First-principles data

compound & space group & case & theory & remark & result \\
\hline
unmodified tungsten (110) & - & ordered monolayer of the carboxylic acid C9H18O2 (R-COOH → RCOO* + ½ H2, R = octyl), molecular coverage 3.54 nm⁻², 1 per periodic cell & optB88-vdW on rev-vdW-DF2 geometries & not checked against measurements; a carboxylate has bent over, and binds through its carbon too & monolayer formation energy per molecule from the uncoated substrate and the vapor (negative values favorable) -3.13 eV \\
a-HfO$_2$ slab with 6.7 surface OH per nm² & - & reaction O-H* + HfCpCl3 → O-HfCl3* + CpH (HfCpCl3 = trichloro(cyclopentadienyl)hafnium) at a full inhibitor layer of bis(dimethylamino)dimethylsilane (bound by SiMe2(NMe2)2 + H* → SiC4H12N* + C2H7N; 1.7 per nm²), less one molecule per cell,, A = 1.19 nm², P = 10 Pa & transition-state theory on rev-vdW-DF2//r²SCAN+rVV10 & not checked against measurements; a higher saddle may lie on the way; an unconfirmed saddle; includes a rearrangement of the surface; one patch of a glass that a learned potential made; other bonds change too; with estimated vibrations & log10 of the reverse rate constant in s⁻¹ at 250 °C 4.9 \\
densified glassy SiO$_2$ & - & one CO molecule, most stable location in one simulation box, center-to-nearest-atom distance in undisturbed glass: 2.99 Å, shortest O···O contact: 2.91 Å & r²SCAN on r²SCAN+rVV10 geometries & not checked against measurements; the glass is a bond-switching model & E$_{sol}$ (vs. free gas, < 0 if bound) -0.06 eV \\
the gas-phase dissociation CdCl2 → CdCl + Cl & - & - & CCSD(T)//ωB97X-D3(BJ) & not checked against measurements & bond strength (BDE, 0 K) 3.87 eV \\
Si(100)-(2×1) slab fully H-capped at the dimers, one H per dimer atom & - & etch step F2(g) → 2 F (together on a further Si), with the surface's Si-Si and Si-H parted (the first reaction of F2 near the Si-Si dimer bond of (*Si)2(*SiH)SiF), surface unit cell of 1.18 nm² & transition-state theory on rev-vdW-DF2//r²SCAN+rVV10 & r2SCAN+rVV10 missed its lab check on barriers; another bond may react more easily; the saddle may be that of another motion & log10 of the rate per empty site in s⁻¹ for gas-phase reactant at 1 Torr crossing the barrier at 250 °C 4.6; log10 of the rate per empty site in s⁻¹ for gas-phase reactant at 1 Torr crossing the barrier at 600 °C 4.4 \\
amorphous InGaZnO$_4$ with a low mass density of 4.75 g cm⁻³ & - & In atom (bonded to 5 O; 2.72 Å from the defect) at interstitial H (charge +1; as a hydroxyl; nearest metals In at 2.7 Å, In at 2.8 Å, Zn at 2.9 Å, In at 3.2 Å and In at 3.6 Å) & DFT (r2SCAN) & such values missed their lab check, which had only other elements; a learned potential made the glass; includes a lasting rearrangement of the glass; the sign means little, as η is near 1 & quadrupole coupling constant C_Q of ¹¹⁵In 212 MHz; electric-field-gradient (EFG) asymmetry η 0.95 \\
gas-phase reaction Mo(EtCp)2H2 + H2 → Mo(EtCp)H3 + EtCpH & - & - & ωB97M(2)//PBE0-D3(BJ) & not checked against measurements; far from the other functionals; a ground state's spin is unsure & ΔH(298 K) of reaction 370.7 kJ/mol \\
β-Si$_3$N$_4$ & P6$_3$/m, no. 176 & O-vacancy pair ($\mathrm{O_{N}}$–$\mathrm{V_{N}}$), charge +1, spin 1/2, on the N site with 3 Si at a mean 1.73 Å and the N site with 3 Si at a mean 1.74 Å, about Cs symmetry, nucleus: Si with 3 N at 1.72 to 1.75 Å, 2.71 Å from the atom with the most spin & hybrid DFT (HSE06) & this charge is never the stable one; the isotropic part lacks core polarization & eigenvalue of A(²⁹Si) closest to zero -223 MHz; intermediate-magnitude principal value of the ²⁹Si hyperfine tensor -223 MHz; silicon-29 hyperfine interaction along the principal axis of strongest coupling -280 MHz \\